At the DFT (PBEsol) level, BaSrAl₄O₈ in No. 1 shows a mean distance from Ba to its 5 nearest neighbours of 2.719 Å.
According to r2SCAN meta-GGA, Ba2SrWO6 in C2/m has a mean distance from Ba to its 5 nearest neighbours of 2.767 Å and a mean distance from Sr to its 5 nearest neighbours of 2.433 Å.
According to r2SCAN meta-GGA, BaSrIn2N2 in Imma has a mean distance from Ba to its 5 nearest neighbours of 2.812 Å.